DFT results

Q: What does r²SCAN+rVV10 give for a free-standing (100) film of 4 cation layers cut from polar orthorhombic (Pca21) HfO2 (polar axis c, with 2 H2O taken up on each face per 25 Å² cell) (remark: not checked against measurements)?
A: The CN_eff (cation layer 1 from the surface, two-face average) is 6.9 and the CN_eff (cation layer 2 from the surface, two-face average) is 6.9.